Simulation summary

| Formula | System | Functional | Remark | Adsorption energy difference from the bare surface (positive if weaker) [eV] |
|---|---|---|---|---|
| N2 adsorbed on the Ru(0001) surface with 2.5 preadsorbed acetylacetonate ligands per nm² | 1.59 nm² cell, acac: acetylacetonate | r²SCAN+rVV10//rev-vdW-DF2 | the same calculation in rev-vdW-DF2 missed its lab check on clean surfaces; the clean surface's cell may differ in width | 0.04 |